* single aluminum atom on the (100) face of nickel: RPBE adatom–Ni bond length (shortest) at the lowest-barrier diffusion transition state 2.32 angstrom, z_TS − z_top(clean) for the lowest-barrier hop 1.90 angstrom, net Bader charge at the saddle point of the lowest-energy hopping path 0.85 e, absolute Hirshfeld spin moment of the adatom at the saddle point of the easiest hop 0.03 μB